First-principles data

With DD-PBE0 on HSE06 geometries, we obtain for a pair made of interstitial H and Cl incorporated on the O sublattice (H_i–Cl_O) in monoclinic ZrO2 (P21/c) (charge -1, spin 1/2, on the O site with 3 Zr at a mean 2.09 Å, about C1 symmetry, nucleus: Zr with 6 O at 2.12 to 2.30 Å and 1 Cl at 2.47 Å, with the most spin) (remark: hardly checked against measurements for such a metal; much of the isotropic part may be the PAW potential's error; the isotropic part is numerically unsure by about 3 MHz; the orbital term is left out, and may be large; the isotropic part lacks core polarization) an a_iso(⁹¹Zr) of 81.4 MHz.